Computed values

Formula & Space group & Case & Functional & HSE06 electron DOS effective mass [m_0] & Electron valley factor \\
\hline
TlNdS2 & No. 166 & carriers: electrons & PBEsol, with HSE06's band energies & 2.76 & 3.9 \\